First-principles data

Crystal & Symmetry & System & Theory & WF [eV] \\
\hline
CaZrIr2 & P4/mmm & (110) surface, 4.5 Å film & r2SCAN+SOC & 3.48 \\